{"compound": "Ba₇O₆", "space_group": "I4/mmm", "method": "r2SCAN, from the optical spectrum", "plasma energy of the free electrons [eV]": 2.13}
{"compound": "TaSe₃", "space_group": "P2₁/m", "method": "r2SCAN, from the optical spectrum", "plasma energy of the free electrons [eV]": 1.86}
{"compound": "LiPd2Al4", "space_group": "R-3m", "system": "wavelength: 800, thickness: 10", "method": "PBEsol, from the optical spectrum", "plasma energy of the free electrons [eV]": 7.60}
{"compound": "MgTi₃N₄", "space_group": "R3̄m", "method": "r2SCAN, from the optical spectrum", "plasma energy of the free electrons [eV]": 3.73}
{"compound": "LaTeS", "space_group": "P4/nmm", "method": "r2SCAN, from the optical spectrum", "plasma energy of the free electrons [eV]": 5.28}
{"compound": "Rb₁₁Ag₃O₅", "space_group": "R3̄m", "method": "r2SCAN+rVV10, from the optical spectrum", "plasma energy of the free electrons [eV]": 2.53}
{"compound": "Ti₃Ta₂N₄", "space_group": "P3̄m1", "method": "r2SCAN, from the optical spectrum", "plasma energy of the free electrons [eV]": 5.45}
{"compound": "Co₂Ti₁₀CN₄I₃", "space_group": "P4̄m2", "system": "wavelength: 555, thickness: 200", "method": "r2SCAN, from the optical spectrum", "plasma energy of the free electrons [eV]": 2.22}
{"compound": "K₃C₄S", "space_group": "P3m1", "method": "r2SCAN+rVV10, from the optical spectrum", "plasma energy of the free electrons [eV]": 2.41}
{"compound": "Si₃C", "space_group": "P4̄m2", "method": "r2SCAN+rVV10, from the optical spectrum", "plasma energy of the free electrons [eV]": 1.55}
{"compound": "Co₃Ga₄", "space_group": "Im3̄m", "method": "r2SCAN, from the optical spectrum", "plasma energy of the free electrons [eV]": 3.82}
{"compound": "Mo₄C₁₅O₄N₃Cl₈", "space_group": "Amm2", "method": "r2SCAN, from the optical spectrum", "plasma energy of the free electrons [eV]": 3.29}
{"compound": "Mg₄PdAu₃", "space_group": "Im3̄m", "method": "r2SCAN, from the optical spectrum", "plasma energy of the free electrons [eV]": 7.78}
{"compound": "Ag₂ZnIn₇", "space_group": "I4/mmm", "method": "r2SCAN, from the optical spectrum", "plasma energy of the free electrons [eV]": 5.34}
{"compound": "Pd₅Te₄", "space_group": "Pmm2", "system": "wavelength: 633, thickness: 10", "method": "r2SCAN, from the optical spectrum", "plasma energy of the free electrons [eV]": 3.18}
{"compound": "Ge₄Mo₃N₉", "space_group": "Pm", "method": "r2SCAN, from the optical spectrum", "plasma energy of the free electrons [eV]": 1.54}
{"compound": "ScOs2Ga", "space_group": "Fm-3m", "method": "r2SCAN, from the optical spectrum", "plasma energy of the free electrons [eV]": 5.94}
{"compound": "KBa₂Ag₃Te₆", "space_group": "Immm", "method": "r2SCAN+rVV10, from the optical spectrum", "plasma energy of the free electrons [eV]": 3.74}
{"compound": "WReB₄", "space_group": "Pmma", "system": "wavelength: 633, thickness: 10", "method": "r2SCAN, from the optical spectrum", "plasma energy of the free electrons [eV]": 5.47}
{"compound": "Ta₃W₂", "space_group": "I4/mmm", "method": "r2SCAN+rVV10, from the optical spectrum", "plasma energy of the free electrons [eV]": 7.18}
{"compound": "Ca₉Pd", "space_group": "P3̄1m", "method": "r2SCAN, from the optical spectrum", "plasma energy of the free electrons [eV]": 3.36}
{"compound": "K2Cu3Se3", "space_group": "P4/nmm", "method": "r2SCAN+rVV10, from the optical spectrum", "plasma energy of the free electrons [eV]": 2.15}
{"compound": "AlTiN₂", "space_group": "R3̄m", "method": "r2SCAN+rVV10, from the optical spectrum", "plasma energy of the free electrons [eV]": 5.28}
{"compound": "Sn₃Ta₂O₆", "space_group": "P6₃/mcm", "method": "r2SCAN+rVV10, from the optical spectrum", "plasma energy of the free electrons [eV]": 6.05}